r²SCAN run on trigonal CoNi8CuSn2 (space group P3m1, #156) finished: cell volume per atom = 12.1 Å^3/atom
DFT-LDA run on MnIrCoGe (space group F-43m) finished: electronic density of states near the Fermi level (within about 0.2 eV) = 0.370 states/eV per atom, average Fermi velocity = 4.390 10⁵ m/s, spin polarization near the Fermi level = 37.12 %, maximum site-projected spin moment = 3.112 μB
PET-OMat-S (machine-learned potential) run on tetragonal TiNi4Ge5 (space group P4/mmm, #123) finished: lowest q = 0 optical phonon frequency ν_opt (minus sign if imaginary) = -25.91 cm^-1
PET-OMAD-S (machine-learned potential) run on monoclinic Ba4AlInSn2Bi2 (space group Pm, #6) finished: polycrystalline shear modulus in the Voigt-Reuss-Hill approximation = 13.92 GPa, E_Hill = 35.28 GPa, ν_VRH = 0.268, longitudinal wave velocity of the polycrystalline aggregate = 2.685 km s⁻¹, polycrystalline transverse sound velocity = 1.512 km s⁻¹, Debye temperature (elastic) = 150.7 K
PET-OMat-S (machine-learned potential) run on trigonal Ag2Au (space group P-3m1, #164) finished: cell volume per atom = 17.8 Å^3/atom
GGA-PBEsol run on tetragonal LaIr2GaSi (space group I4mm, #107) finished: electronic density of states near the Fermi level (within about 0.2 eV) = 0.434 states/eV per atom, polycrystalline shear modulus in the Voigt-Reuss-Hill approximation = 86.58 GPa, E_Hill = 217.7 GPa, C11 = 266.7 GPa, C12 = 112.2 GPa, C13 = 95.29 GPa
r²SCAN+rVV10 run on monoclinic SnWSSe3 (space group Pm, #6) finished: formation energy from the elements = -0.39 eV per atom
optB86b-vdW run on orthorhombic RhSn2 (space group Pnma, #62) finished: electronic density of states near the Fermi level (within about 0.4 eV) = 0.476 states/eV per atom
r²SCAN run on rhombohedral MgHg4S2Se3 (space group R3m, #160) finished: density ρ = 6.810 g/cm^3, average nearest-neighbor distance = 2.591 angstrom, lattice constant a = 4.267 angstrom, lattice parameter c = 52.32 angstrom, mean bond length between the Hg site and its 4 nearest neighbours = 2.635 angstrom
MACE-MPA-0 (machine-learned potential) run on tetragonal HgTa2O6 (space group P4_2/mnm, #136) finished: B0 = 178 GPa
DD-RSH-CAM run on cubic MgO (space group Pm-3m, #221) finished: calculated lowest direct band-gap energy E_dir = 6.890 eV; vs lab value: MgO (Fm-3m): band gap 7.8 eV (direct)
HSE run on trigonal Li2V2SeTe3 (space group P3m1, #156), external pressure of 4 GPa finished: calculated lowest direct band-gap energy E_dir = 0.398 eV
HSE run on trigonal CsNaTeSe (space group P3m1, #156) finished: calculated energy band gap = 1.31 eV
HSE06+D3(BJ) run on monoclinic InPS (space group C2/m, #12) finished: cell volume per atom = 23.5 Å^3/atom
DFT-LDA run on tetragonal CsIn3 (space group I-4m2, #119), uniaxial strain ∥ [001]: -0.5% finished: electronic density of states near the Fermi level (within about 0.4 eV) = 0.181 states/eV per atom
r²SCAN run on Mn3Fe2Co2 (space group R3m), +1% biaxial strain in the (0001) plane finished: cell volume per atom = 10.3 Å^3/atom
PET-OMat-S (machine-learned potential) run on Ta3WS6 (space group R3) finished: formation energy from the elements = -0.76 eV per atom
DFT-LDA run on trigonal Cd2Al2S2Se3 (space group P-3m1, #164) (remark: doubtful: it includes the strain energy of another functional's geometry) finished: formation energy from the elements = -0.80 eV per atom
optPBE-vdW run on rhombohedral B2Al5P7 (space group R3m, #160), external pressure of 4 GPa finished: calculated energy band gap = 1.12 eV
PET-OMAD-S (machine-learned potential) run on hexagonal Au2Ge3 (space group P6_3/mmc, #194) finished: formation energy from the elements = 0.02 eV per atom
optB88-vdW run on V3Zn (space group Pm-3m), no spin (remark: doubtful: it includes the strain energy of another functional's geometry) finished: energy relative to the solution obtained from ferromagnetic initial spins = 0.74 meV per V atom
SevenNet-l3i5+D3(BJ) (machine-learned potential) run on monoclinic AlGaS2 (space group Cm, #8) finished: polycrystalline shear modulus in the Voigt-Reuss-Hill approximation = 17.55 GPa, E_Hill = 46.02 GPa, ν_VRH = 0.311
GGA-PBEsol run on monoclinic NaBa2Fe2N3 (space group C2/c, #15) finished: cell volume per atom = 17.1 Å^3/atom
rVV10 run on monoclinic C7H4F2Se (space group P2_1/m, #11) (remark: doubtful) finished: electron effective mass = 1.50 m_0